Calculated properties

amorphous In-Ga-O with In:Ga = 2:1, O atom (bonded to 2 In and 1 Ga; 2.98 Å from the defect) at interstitial H (charge +1; as a hydroxyl; nearest metals In at 2.6 Å, In at 2.6 Å, In at 2.8 Å, Ga at 2.8 Å and Ga at 3.0 Å); r2SCAN meta-GGA (remark: not checked against measurements; a learned potential made the glass; without the cell's charged background, about 0.2 eV higher per unit of positive charge; with the core hole its sign may differ); ΔE_B(O 1s, initial state) with respect to the pristine-film O average: 0.34 eV; initial-state ΔBE(O 1s) vs. the same atom without the defect: 0.12 eV
amorphous In-Zn-O with In:Zn = 1:2, O atom (bonded to 2 In and 2 Zn; 3.95 Å from the defect) at an O vacancy holding one H (charge +1; as H on metal; the missing O was bonded to 3 In and 2 Zn; nearest metals Zn at 1.9 Å, In at 2.1 Å, In at 2.5 Å, In at 2.7 Å and Zn at 2.7 Å); r2SCAN meta-GGA (remark: not checked against measurements; a learned potential made the glass; without the cell's charged background, about 0.2 eV higher per unit of positive charge; with the core hole its sign may differ); ΔE_B(O 1s, initial state) with respect to the pristine-film O average: 0.01 eV; initial-state ΔBE(O 1s) vs. the same atom without the defect: -0.06 eV
amorphous In-Zn-O with In:Zn = 1:5, O atom (bonded to 4 Zn; 3.41 Å from the defect) at an O vacancy holding one H (charge +1; as H on metal; the missing O was bonded to 2 In and 2 Zn; nearest metals Zn at 2.0 Å, Zn at 2.0 Å, In at 2.2 Å, In at 2.9 Å and Zn at 3.2 Å); r2SCAN meta-GGA (remark: not checked against measurements; a learned potential made the glass; without the cell's charged background, about 0.2 eV higher per unit of positive charge; with the core hole its sign may differ); ΔE_B(O 1s, initial state) with respect to the pristine-film O average: 0.18 eV; initial-state ΔBE(O 1s) vs. the same atom without the defect: 0.10 eV
amorphous In-Ga oxide (In:Ga = 3:1), O atom (bonded to 2 In and 1 Ga; 1.64 Å from the defect) at interstitial H (charge -1; as a hydroxyl; nearest metals Ga at 2.3 Å, Ga at 2.4 Å, In at 2.8 Å, In at 3.0 Å and In at 3.1 Å); r2SCAN meta-GGA (remark: not checked against measurements; a learned potential made the glass; it may ionize in a larger cell; metals trap two of the electrons, and in HSE06 such forms are almost never as stable as charge +1; without the cell's charged background, about 0.2 eV higher per unit of positive charge; with the core hole its sign may differ); ΔE_B(O 1s, initial state) with respect to the pristine-film O average: 0.17 eV; initial-state ΔBE(O 1s) vs. the same atom without the defect: 0.13 eV
a-InGaZnO (In:Ga:Zn = 1:3:6), O atom (bonded to 1 Ga and 3 Zn; 2.93 Å from the defect) at interstitial H (charge -1; as H on metal; nearest metals Zn at 1.7 Å, Zn at 1.8 Å, Zn at 1.9 Å, Zn at 2.4 Å and Ga at 3.1 Å); r2SCAN meta-GGA (remark: not checked against measurements; a learned potential made the glass; usually not the lowest form at this charge; includes a lasting rearrangement of the glass; without the cell's charged background, about 0.2 eV higher per unit of positive charge; with the core hole its sign may differ); ΔE_B(O 1s, initial state) with respect to the pristine-film O average: -0.20 eV; initial-state ΔBE(O 1s) vs. the same atom without the defect: -0.05 eV
low-density a-InGaZnO4 model with ρ = 5.53 g·cm⁻³, O atom (bonded to 1 In, 1 Ga and 1 Zn; 3.07 Å from the defect) at interstitial H (charge +1; as a hydroxyl; nearest metals Ga at 2.3 Å, Zn at 2.3 Å, Zn at 2.7 Å, Ga at 2.8 Å and In at 3.0 Å); r2SCAN meta-GGA (remark: not checked against measurements; a learned potential made the glass; without the cell's charged background, about 0.2 eV higher per unit of positive charge; with the core hole its sign may differ); ΔE_B(O 1s, initial state) with respect to the pristine-film O average: 0.34 eV; initial-state ΔBE(O 1s) vs. the same atom without the defect: -0.07 eV
a-InGaZnO (In:Ga:Zn = 3:2:1), O atom (bonded to 3 In and 1 Zn; 3.19 Å from the defect) at an O vacancy (charge +2; the missing O was bonded to 4 In; nearest metals In at 2.3 Å, In at 2.5 Å, In at 2.6 Å, In at 2.9 Å and In at 3.2 Å); r2SCAN meta-GGA (remark: not checked against measurements; a learned potential made the glass; without the cell's charged background, about 0.2 eV higher per unit of positive charge; with the core hole its sign may differ); ΔE_B(O 1s, initial state) with respect to the pristine-film O average: 0.46 eV; initial-state ΔBE(O 1s) vs. the same atom without the defect: 0.20 eV
amorphous In-Ga-O with In:Ga = 1:5, O atom (bonded to 3 Ga; 3.77 Å from the defect) at an O vacancy holding one H (charge +1; as H on metal; the missing O was bonded to 3 Ga; nearest metals Ga at 1.9 Å, Ga at 2.2 Å, Ga at 2.5 Å, Ga at 3.4 Å and Ga at 3.4 Å); r2SCAN meta-GGA (remark: not checked against measurements; a learned potential made the glass; includes a lasting rearrangement of the glass; without the cell's charged background, about 0.2 eV higher per unit of positive charge; with the core hole its sign may differ); ΔE_B(O 1s, initial state) with respect to the pristine-film O average: -0.25 eV; initial-state ΔBE(O 1s) vs. the same atom without the defect: -0.04 eV
amorphous Ga-Zn-O with Ga:Zn = 2:1, O atom (bonded to 3 Ga; 3.09 Å from the defect) at an O vacancy holding one H (charge +1; as H on metal; the missing O was bonded to 3 Ga; nearest metals Ga at 1.8 Å, Ga at 1.9 Å, Ga at 2.9 Å, Ga at 3.5 Å and Zn at 3.5 Å); r2SCAN meta-GGA (remark: not checked against measurements; a learned potential made the glass; without the cell's charged background, about 0.2 eV higher per unit of positive charge; with the core hole its sign may differ); ΔE_B(O 1s, initial state) with respect to the pristine-film O average: 0.21 eV; initial-state ΔBE(O 1s) vs. the same atom without the defect: 0.20 eV
amorphous In-Ga oxide (In:Ga = 1:2), O atom (bonded to 1 In and 2 Ga; 2.97 Å from the defect) at an O vacancy (charge +2; the missing O was bonded to 2 In and 1 Ga; nearest metals Ga at 2.1 Å, In at 2.2 Å, In at 2.4 Å, Ga at 2.9 Å and Ga at 3.4 Å); r2SCAN meta-GGA (remark: not checked against measurements; a learned potential made the glass; without the cell's charged background, about 0.2 eV higher per unit of positive charge; with the core hole its sign may differ); ΔE_B(O 1s, initial state) with respect to the pristine-film O average: 0.03 eV; initial-state ΔBE(O 1s) vs. the same atom without the defect: 0.20 eV
amorphous In-Ga-Zn oxide (In:Ga:Zn = 2:1:1), O atom (bonded to 2 In and 1 Ga; to 2 In and 2 Ga without the defect; 3.82 Å from the defect) at an O vacancy (charge +2; the missing O was bonded to 1 In, 2 Ga and 1 Zn; nearest metals Ga at 2.1 Å, Ga at 2.3 Å, In at 2.7 Å, Ga at 3.0 Å and Zn at 3.0 Å); r2SCAN meta-GGA (remark: not checked against measurements; a learned potential made the glass; includes a lasting rearrangement of the glass; without the cell's charged background, about 0.2 eV higher per unit of positive charge; with the core hole its sign may differ); ΔE_B(O 1s, initial state) with respect to the pristine-film O average: -0.07 eV; initial-state ΔBE(O 1s) vs. the same atom without the defect: 0.03 eV
amorphous Ga-Zn-O with Ga:Zn = 5:1, O atom (neighbours Ga at 1.87 Å (which has 4 O), Ga at 1.88 Å (4 O), Zn at 1.93 Å (4 O); 2.53 Å from the defect) at an O vacancy (charge 0; the missing O was bonded to 2 Ga and 1 Zn; nearest metals Ga at 1.6 Å, Ga at 1.6 Å, Zn at 2.3 Å, Ga at 2.9 Å and Ga at 3.2 Å); r2SCAN meta-GGA (remark: not checked against measurements; a learned potential made the glass; with the core hole its sign may differ); ΔE_B(O 1s, initial state) with respect to the pristine-film O average: 0.34 eV; initial-state ΔBE(O 1s) vs. the same atom without the defect: 0.40 eV
a-InGaZnO (In:Ga:Zn = 2:3:1), O atom (bonded to 3 In and 1 Zn; 3.74 Å from the defect) at an O vacancy (charge 0; the missing O was bonded to 3 In and 1 Ga; nearest metals In at 1.7 Å, In at 2.3 Å, Ga at 2.5 Å, Ga at 2.8 Å and In at 2.8 Å); r2SCAN meta-GGA (remark: not checked against measurements; a learned potential made the glass; with the core hole its sign may differ); ΔE_B(O 1s, initial state) with respect to the pristine-film O average: 0.57 eV; initial-state ΔBE(O 1s) vs. the same atom without the defect: 0.24 eV
amorphous In-Zn-O with In:Zn = 1:3, O atom (bonded to 3 In and 1 Zn; 3.01 Å from the defect) at an O vacancy (charge 0; the missing O was bonded to 2 In and 1 Zn; nearest metals In at 2.0 Å, In at 2.1 Å, Zn at 2.6 Å, Zn at 2.8 Å and Zn at 3.4 Å); r2SCAN meta-GGA (remark: not checked against measurements; a learned potential made the glass; it may ionize in a larger cell; with the core hole its sign may differ); ΔE_B(O 1s, initial state) with respect to the pristine-film O average: -0.43 eV; initial-state ΔBE(O 1s) vs. the same atom without the defect: -0.06 eV
a-InGaZnO (In:Ga:Zn = 4:1:1), O atom (bonded to 4 In; 3.94 Å from the defect) at an O vacancy holding one H (charge +1; as H on metal; the missing O was bonded to 3 In; nearest metals In at 2.1 Å, In at 2.3 Å, In at 2.5 Å, In at 3.1 Å and In at 3.2 Å); r2SCAN meta-GGA (remark: not checked against measurements; a learned potential made the glass; without the cell's charged background, about 0.2 eV higher per unit of positive charge; with the core hole its sign may differ); ΔE_B(O 1s, initial state) with respect to the pristine-film O average: -0.07 eV; initial-state ΔBE(O 1s) vs. the same atom without the defect: 0.08 eV
amorphous Ga-Zn-O with Ga:Zn = 1:1, O atom (neighbours Ga at 1.82 Å (which has 4 O), Ga at 1.93 Å (5 O), Zn at 2.01 Å (4 O); 1.91 Å from the defect) at an O vacancy (charge +2; the missing O was bonded to 2 Ga and 1 Zn; nearest metals Zn at 2.1 Å, Ga at 2.1 Å, Ga at 2.5 Å, Ga at 3.1 Å and Ga at 3.7 Å); r2SCAN meta-GGA (remark: not checked against measurements; a learned potential made the glass; includes a lasting rearrangement of the glass; without the cell's charged background, about 0.2 eV higher per unit of positive charge; with the core hole its sign may differ); ΔE_B(O 1s, initial state) with respect to the pristine-film O average: 0.27 eV; initial-state ΔBE(O 1s) vs. the same atom without the defect: 0.74 eV
a-InGaZnO (In:Ga:Zn = 1:1:2), O atom (bonded to 1 In and 2 Zn; 3.54 Å from the defect) at interstitial H (charge -1; as a hydroxyl; nearest metals Ga at 2.3 Å, Zn at 2.5 Å, Ga at 2.5 Å, Ga at 2.8 Å and Zn at 3.0 Å); r2SCAN meta-GGA (remark: not checked against measurements; a learned potential made the glass; metals trap two of the electrons, and in HSE06 such forms are almost never as stable as charge +1; includes a lasting rearrangement of the glass; without the cell's charged background, about 0.2 eV higher per unit of positive charge; with the core hole its sign may differ); ΔE_B(O 1s, initial state) with respect to the pristine-film O average: -0.78 eV; initial-state ΔBE(O 1s) vs. the same atom without the defect: -0.17 eV
a-InGaZnO (In:Ga:Zn = 2:1:2), O atom (bonded to 2 In, 1 Ga and 1 Zn; 3.35 Å from the defect) at an O vacancy holding two H (charge +2; as one H on metal and a hydroxyl; the missing O was bonded to 3 In and 1 Zn; nearest metals Zn at 1.9 Å, In at 2.1 Å, In at 2.2 Å, Ga at 3.7 Å and In at 3.8 Å); r2SCAN meta-GGA (remark: not checked against measurements; a learned potential made the glass; without the cell's charged background, about 0.2 eV higher per unit of positive charge; with the core hole its sign may differ); ΔE_B(O 1s, initial state) with respect to the pristine-film O average: -0.38 eV; initial-state ΔBE(O 1s) vs. the same atom without the defect: -0.02 eV
a-InGaZnO (In:Ga:Zn = 1:4:1), O atom (bonded to 2 Ga and 1 Zn; 3.18 Å from the defect) at an O vacancy (charge +2; the missing O was bonded to 2 Ga and 1 Zn; nearest metals Ga at 2.0 Å, Ga at 2.3 Å, Ga at 2.6 Å, Zn at 2.7 Å and In at 3.4 Å); r2SCAN meta-GGA (remark: not checked against measurements; a learned potential made the glass; includes a lasting rearrangement of the glass; without the cell's charged background, about 0.2 eV higher per unit of positive charge; with the core hole its sign may differ); ΔE_B(O 1s, initial state) with respect to the pristine-film O average: 0.13 eV; initial-state ΔBE(O 1s) vs. the same atom without the defect: 0.20 eV
a-InGaZnO (In:Ga:Zn = 3:1:1), O atom (bonded to 2 In and 1 Ga; 3.15 Å from the defect) at interstitial H (charge -1; as a hydroxyl; nearest metals Ga at 2.4 Å, In at 2.5 Å, In at 2.6 Å, Ga at 2.9 Å and In at 3.1 Å); r2SCAN meta-GGA (remark: not checked against measurements; a learned potential made the glass; it may ionize in a larger cell; metals trap two of the electrons, and in HSE06 such forms are almost never as stable as charge +1; includes a lasting rearrangement of the glass; without the cell's charged background, about 0.2 eV higher per unit of positive charge; with the core hole its sign may differ); ΔE_B(O 1s, initial state) with respect to the pristine-film O average: -0.27 eV; initial-state ΔBE(O 1s) vs. the same atom without the defect: -0.30 eV
amorphous In2O3 (a-In2O3), O atom (bonded to 3 In; to 4 In without the defect; 1.62 Å from the defect) at interstitial H (charge -1; as a hydroxyl; nearest metals In at 2.6 Å, In at 2.7 Å, In at 2.7 Å, In at 2.8 Å and In at 2.9 Å); r2SCAN meta-GGA (remark: not checked against measurements; a learned potential made the glass; it may ionize in a larger cell; metals trap two of the electrons, and in HSE06 such forms are almost never as stable as charge +1; includes a lasting rearrangement of the glass; without the cell's charged background, about 0.2 eV higher per unit of positive charge; with the core hole its sign may differ); ΔE_B(O 1s, initial state) with respect to the pristine-film O average: 0.18 eV; initial-state ΔBE(O 1s) vs. the same atom without the defect: -0.11 eV
a-InGaZnO (In:Ga:Zn = 1:2:1), O atom (bonded to 3 Ga and 1 Zn; 2.91 Å from the defect) at an O vacancy with one H 3.9 Å away (charge -1; as H on metal; the missing O was bonded to 1 In and 2 Ga; the metals nearest to the vacant site are In at 1.4 Å, Ga at 1.7 Å, Zn at 2.2 Å, Ga at 2.8 Å and Zn at 3.6 Å); r2SCAN meta-GGA (remark: not checked against measurements; a learned potential made the glass; metals trap two of the electrons, and in HSE06 such forms are almost never as stable as charge +1; without the cell's charged background, about 0.2 eV higher per unit of positive charge; with the core hole its sign may differ); ΔE_B(O 1s, initial state) with respect to the pristine-film O average: 0.20 eV; initial-state ΔBE(O 1s) vs. the same atom without the defect: 0.02 eV
amorphous In-Zn-O with In:Zn = 5:1, O atom (bonded to 4 In; 3.80 Å from the defect) at interstitial H (charge +1; as a hydroxyl; nearest metals Zn at 2.4 Å, In at 2.7 Å, In at 2.8 Å, In at 3.0 Å and In at 3.5 Å); r2SCAN meta-GGA (remark: not checked against measurements; a learned potential made the glass; without the cell's charged background, about 0.2 eV higher per unit of positive charge; with the core hole its sign may differ); ΔE_B(O 1s, initial state) with respect to the pristine-film O average: -0.09 eV; initial-state ΔBE(O 1s) vs. the same atom without the defect: 0.11 eV
a-InGaZnO (In:Ga:Zn = 10:1:1), O atom (bonded to 3 In and 1 Zn; 3.66 Å from the defect) at an O vacancy with one H 2.5 Å away (charge -1; as H on metal; the missing O was bonded to 2 In and 1 Ga; the metals nearest to the vacant site are In at 1.4 Å, Ga at 1.6 Å, In at 2.2 Å, In at 3.2 Å and In at 3.5 Å); r2SCAN meta-GGA (remark: not checked against measurements; a learned potential made the glass; metals trap two of the electrons, and in HSE06 such forms are almost never as stable as charge +1; without the cell's charged background, about 0.2 eV higher per unit of positive charge; with the core hole its sign may differ); ΔE_B(O 1s, initial state) with respect to the pristine-film O average: -0.17 eV; initial-state ΔBE(O 1s) vs. the same atom without the defect: 0.08 eV